Simulation summary

We ran PBEsol on HSE06 geometries on the F–F complex (F_O–F_O) in rutile (TiO2) (charge +1, spin 1/2, about C1 symmetry, nucleus: F with 3 Ti at 2.12 to 2.14 Å, part of the defect, 4.06 Å from the atom with the most spin) (remark: this charge is never the stable one) and found that its atomic spin population (Voronoi partitioning) is 0.000 electrons.
When Ca on Si's site in 4H-SiC (P63mc) (4H polytype, charge -1, spin 1/2, on the quasi-cubic site of Si, about Cs symmetry, nucleus: Si with 4 C at 1.87 to 1.89 Å, 3.21 Å from the atom with the most spin) is calculated with r²SCAN on HSE06 geometries, the atomic spin population (Voronoi partitioning) is 0.000 electrons.
When F on O's site next to P on Si's site in HfSiO4 (I41/amd) (charge +1, spin 1/2, about Cs symmetry, nucleus: P with 3 O at 1.54 Å, part of the defect and with the most spin) is calculated with PBEsol on HSE06 geometries (remark: this charge is never the stable one), the atomic spin population (Voronoi partitioning) is 0.461 electrons.
We ran HSE06 on an Ir atom occupying a Ga lattice site in wurtzite GaN (P63mc) (charge +1, spin 1/2, about Cs symmetry, nucleus: Ir with 4 N at 1.97 to 2.00 Å, part of the defect and with the most spin) and found that its atomic spin population (Voronoi partitioning) is 0.572 electrons, its site-projected net spin of s character (PAW sphere) is 0.021 electrons, its atomic p spin population ρp (PAW sphere) is 0.018 electrons and its d-orbital spin population in the atom's PAW sphere is 0.483 electrons.
We ran r²SCAN on HSE06 geometries on the Ga–Te complex (Ga_Si–Te_Si) in diamond cubic Si (charge 0, spin 1/2, about C3v symmetry, nucleus: Si with 4 Si at 2.35 to 2.36 Å, 3.65 Å from the atom with the most spin, mean of 6 alike) (remark: the cell is far too small for this state; sensitive to the k-mesh) and found that its atomic spin population (Voronoi partitioning) is 0.011 electrons.
We ran DD-PBE0 on HSE06 geometries on Mg on Al's site next to Zr on Al's site in wurtzite AlN (P63mc) (charge -1, spin 1/2, about Cs symmetry, nucleus: Zr with 5 N at 1.99 to 2.73 Å, part of the defect and with the most spin) and found that its atomic spin population (Voronoi partitioning) is 0.616 electrons.
We ran DD-PBE0 on HSE06 geometries on an Ir atom occupying a Si lattice site in beta-Si3N4 (charge -1, spin 1, about Cs symmetry, nucleus: Si with 4 N at 1.66 to 1.76 Å, 2.98 Å from the atom with the most spin, mean of 2 alike) (remark: the ground state is unsure) and found that its atomic spin population (Voronoi partitioning) is 0.024 electrons.
When the Zr–O complex (Zr_Hf–O_i) in monoclinic HfO2 (P21/c) (charge +1, spin 1/2, about C1 symmetry, nucleus: Hf with 7 O at 2.05 to 2.26 Å, 3.22 Å from the atom with the most spin) is calculated with HSE06 (remark: this charge is never the stable one), the atomic spin population (Voronoi partitioning) is -0.002 electrons and the d-orbital spin population in the atom's PAW sphere is -0.002 electrons.
We ran r²SCAN on HSE06 geometries on the Hf–Zr complex (Hf_La–Zr_La) in A-La2O3 (charge +1, spin 1/2, about Cs symmetry, nucleus: Hf with 6 O at 2.12 to 2.14 Å, part of the defect, 4.0 Å from the atom with the most spin) (remark: this charge is never the stable one) and found that its atomic spin population (Voronoi partitioning) is 0.005 electrons.
We ran r²SCAN on HSE06 geometries on a Pt atom occupying a Zr lattice site in monoclinic ZrO2 (charge -1, spin 1/2, about C1 symmetry, nucleus: Zr with 7 O at 1.99 to 2.32 Å, 3.97 Å from the atom with the most spin) (remark: this charge is never the stable one) and found that its atomic spin population (Voronoi partitioning) is 0.018 electrons.
When Cd on C's site in C (Fd-3m) (charge +1, spin 3/2, about Td symmetry, nucleus: Cd with 12 C at 1.92 to 2.58 Å, part of the defect, 1.92 Å from the atom with the most spin) is calculated with r²SCAN on HSE06 geometries, the atomic spin population (Voronoi partitioning) is 0.289 electrons.
When the Al–Sb complex (Al_Sn–Sb_Sn) in rutile SnO2 (P42/mnm) (charge +1, spin 1/2, about C1 symmetry, nucleus: Sn with 6 O at 2.03 to 2.22 Å, 2.22 Å from the atom with the most spin, the lower in isotropic coupling's size of 2 such) is calculated with PBEsol on HSE06 geometries, the atomic spin population (Voronoi partitioning) is -0.005 electrons.
We ran HSE06 on substitutional Co in alpha-Ge (at the measured lattice, charge 0, spin 1/2, about C3v symmetry, nucleus: Ge with 4 Ge at 2.44 to 2.45 Å, 4.01 Å from the atom with the most spin, mean of 3 alike) (remark: may be spin-contaminated) and found that its atomic spin population (Voronoi partitioning) is 0.005 electrons, its site-projected net spin of s character (PAW sphere) is 0.004 electrons and its d-orbital spin population in the atom's PAW sphere is -0.001 electrons.
We ran HSE06 on a W atom occupying a Ti lattice site in antiferrodistortive TiSrO3 (charge +1, spin 1/2, about C1 symmetry, nucleus: W with 6 O at 1.88 to 1.97 Å, part of the defect and with the most spin) (remark: some of the distortion may be the host's own) and found that its atomic spin population (Voronoi partitioning) is 0.438 electrons, its site-projected net spin of s character (PAW sphere) is 0.027 electrons, its atomic p spin population ρp (PAW sphere) is 0.002 electrons, its d-orbital spin population in the atom's PAW sphere is 0.444 electrons and its f-projected spin magnetization within the atom's PAW sphere is 0.001 electrons.
We ran DD-PBE0 on HSE06 geometries on the P–P complex (P_In–P_In) in ZB InP (charge -1, spin 1/2, about C1 symmetry, nucleus: In with 4 P at 2.55 to 2.58 Å, 3.83 Å from the atom with the most spin) (remark: this charge is never the stable one) and found that its atomic spin population (Voronoi partitioning) is 0.020 electrons.
We ran DD-PBE0 on HSE06 geometries on the Ca–Si complex (Ca_Y–Si_Y) in C-type Y2O3 (charge -1, spin 1/2, on the Y site with 6 O at a mean 2.28 Å and the Y site with 6 O at a mean 2.28 Å, about C1 symmetry, nucleus: Y with 6 O at 2.20 to 2.66 Å, with the most spin) (remark: this charge is never the stable one) and found that its atomic spin population (Voronoi partitioning) is 0.231 electrons.
We ran r²SCAN on HSE06 geometries on W on Hf's site next to a vacancy of O in HfZrO4 (Pc) (polar orthorhombic phase, Hf and Zr in alternate (001) planes, charge -1, spin 1/2, on the O site with 1 Hf and 2 Zr at a mean 2.11 Å, about C1 symmetry, nucleus: O with 1 Hf at 2.06 Å, 1 W at 2.06 Å and 1 Zr at 2.26 Å, 2.06 Å from the atom with the most spin) (remark: this charge is never the stable one; the ground state is unsure) and found that its atomic spin population (Voronoi partitioning) is 0.060 electrons.
We ran r²SCAN on HSE06 geometries on the Cl–Zr complex (Cl_O–Zr_Al) in α-Al2O3 (R-3c) (charge +1, spin 1/2, about C1 symmetry, nucleus: Zr with 5 O at 2.01 to 2.27 Å and 1 Cl at 2.39 Å, part of the defect and with the most spin) and found that its atomic spin population (Voronoi partitioning) is 0.673 electrons.
When the Al–B complex (Al_Si–B_Si) in sinoite (Si2N2O) (charge -1, spin 1/2, about C1 symmetry, nucleus: Al with 1 O at 1.71 Å and 3 N at 1.80 to 1.90 Å, part of the defect, 1.9 Å from the atom with the most spin) is calculated with PBEsol on HSE06 geometries, the atomic spin population (Voronoi partitioning) is 0.000 electrons.
When Rh on Ga's site in InGaZnO4 (P2/m) (Ga and Zn ordered in rows, charge -1, spin 1/2, about Cs symmetry, nucleus: Rh with 5 O at 2.07 to 2.25 Å, part of the defect and with the most spin) is calculated with PBEsol on HSE06 geometries, the atomic spin population (Voronoi partitioning) is 0.740 electrons.
We ran HSE06 on N on P's site next to a vacancy of P in zinc-blende GaP (F-43m) (charge 0, spin 1/2, about C1 symmetry, nucleus: Ga with 3 P at 2.38 to 2.48 Å, 3.94 Å from the atom with the most spin) (remark: this charge is never the stable one) and found that its atomic spin population (Voronoi partitioning) is 0.077 electrons, its site-projected net spin of s character (PAW sphere) is 0.032 electrons, its atomic p spin population ρp (PAW sphere) is 0.033 electrons and its d-orbital spin population in the atom's PAW sphere is 0.002 electrons.
We ran r²SCAN on HSE06 geometries on the N–P complex (N_O–P_Si) in ZrSiO4 (I41/amd) (charge -1, spin 1/2, about C1 symmetry, nucleus: Zr with 8 O at 2.20 to 2.32 Å, with the most spin) (remark: this charge is never the stable one) and found that its atomic spin population (Voronoi partitioning) is 0.595 electrons.
When a Ta atom occupying a Si lattice site in zinc blende Si0.5Ge0.5 (an ordered alloy, charge 0, spin 1/2, about D2d symmetry, nucleus: Si with 4 Ge at 2.39 to 2.41 Å, 3.97 Å from the atom with the most spin, mean of 8 alike) is calculated with HSE06, the atomic spin population (Voronoi partitioning) is 0.012 electrons, the site-projected net spin of s character (PAW sphere) is 0.003 electrons and the atomic p spin population ρp (PAW sphere) is 0.004 electrons.
We ran r²SCAN on HSE06 geometries on an Os atom occupying a Ga lattice site in zinc blende GaAs (charge 0, spin 1/2, about C3v symmetry, nucleus: Os with 4 As at 2.38 to 2.40 Å, part of the defect and with the most spin) (remark: sensitive to the k-mesh) and found that its atomic spin population (Voronoi partitioning) is 0.498 electrons.